{"formula": "NiCu3La6", "sg": "Amm2", "case": "+0.5% strain applied along the [010] axis", "xc": "hybrid DFT (HSE06)", "mean atomic volume [Å3/atom]": 27.4}
{"formula": "Si2TeS3", "sg": "Cm", "xc": "PET-OMat-S+D3(BJ) (machine-learned potential)", "formation energy from the elements [eV/atom]": -0.53}
{"formula": "Cu2GeSSe2", "sg": "Cmc2_1", "case": "+2.4% biaxial strain parallel to (010)", "xc": "DFT (PBEsol)", "remark": "without LO-TO splitting", "highest-frequency Γ mode without LO–TO splitting [1/cm]": 313}
{"formula": "InTi2N", "sg": "R3m", "case": "using the Hf2InN cell parameters", "xc": "AM05", "DOS within ~0.2 eV of EF [states/eV per atom]": 0.602, "⟨vF⟩ [10⁵ m/s]": 2.724}
{"formula": "Sn2GePb9", "sg": "P3m1", "xc": "DFT (LDA)", "elastic modulus C33 [GPa]": 68.18, "elastic modulus C44 [GPa]": 13.39, "νH": 0.323, "longitudinal sound velocity vl (polycrystalline) [km s⁻¹]": 2.604, "aggregate shear-wave velocity VS [km s⁻¹]": 1.331, "Debye characteristic temperature from elastic data [K]": 135.7}
{"formula": "Al4CN2O", "sg": "I-42m", "case": "at 12 GPa", "xc": "revTPSS", "computed energy band gap [eV]": 1.89}
{"formula": "Tl2GeCl5Br", "sg": "I4mm", "xc": "B3PW91", "computed energy band gap [eV]": 3.30}
{"formula": "AlZnAsS", "sg": "R3m", "xc": "MACE-MPA-0 (machine-learned potential)", "mean atomic volume [Å3/atom]": 21.9}
{"formula": "NaNO2", "sg": "Imm2", "measured": "highest zone-centre phonon 1320 cm⁻¹ (ferroelectric, 298 K, nu1 internal mode, A1; only TO frequencies listed)", "xc": "DFT (r2SCAN)", "remark": "without LO-TO splitting", "highest-frequency Γ mode without LO–TO splitting [1/cm]": 1367}
{"formula": "Ga3AlN2P2", "sg": "Amm2", "xc": "PET-OMAD-S (machine-learned potential)", "bulk modulus B0 [GPa]": 116}
{"formula": "Al2CuPd", "sg": "Fm-3m", "xc": "GAM", "mean atomic volume [Å3/atom]": 14.1}
{"formula": "CdMg2O3", "sg": "P-6m2", "xc": "SCAN+rVV10", "mean atomic volume [Å3/atom]": 12.7}
{"formula": "Hg2As3P", "sg": "Pc", "xc": "DFT (r2SCAN)", "computed energy band gap [eV]": 0.70}
{"formula": "Cu2MgSiSeTe3", "sg": "Cm", "xc": "mBEEF", "directionally averaged hole effective mass (harmonic mean) [m₀]": 0.350}
{"formula": "LiNa2Sb", "sg": "F-43m", "xc": "evGW0@r2SCAN", "computed lowest direct bandgap [eV]": 2.165}
{"formula": "Ga2Al2As2PSb", "sg": "P2", "xc": "GFN1-xTB (tight binding)", "mean atomic volume [Å3/atom]": 23.5}
{"formula": "SnZnHf4C2", "sg": "P-6m2", "xc": "hybrid DFT (HSE06)", "DOS within ~0.2 eV of EF [states/eV per atom]": 0.279}
{"formula": "VTi2C2N", "sg": "C2/m", "xc": "HSE03", "computed energy band gap [eV]": 0.00}
{"formula": "ordered Hf0.75Zr0.25O2", "sg": "Pm", "xc": "r2SCAN+D3(BJ)", "directionally averaged hole effective mass (harmonic mean) [m₀]": 1.115}
{"formula": "K2NaLiSe2", "sg": "P-4m2", "xc": "DFT (r2SCAN)", "mean atomic volume [Å3/atom]": 26.8}
{"formula": "InCuHf", "sg": "P6_3/mmc", "xc": "MACE-MPA-0 (machine-learned potential)", "remark": "without LO-TO splitting", "highest-frequency Γ mode without LO–TO splitting [1/cm]": 200}
{"formula": "Rb4AuI2Cl", "sg": "P2/m", "case": "on the lattice of Cs4AuI2Cl", "xc": "DFT (PBEsol)", "remark": "without LO-TO splitting", "highest-frequency Γ mode without LO–TO splitting [1/cm]": 77}
{"formula": "In2AlAs3", "sg": "P63mc", "xc": "HSEsol", "computed lowest direct bandgap [eV]": 0.903}
{"formula": "Ta2AlLuO8", "sg": "Imm2", "xc": "DFT (r2SCAN)", "computed lowest direct bandgap [eV]": 3.327}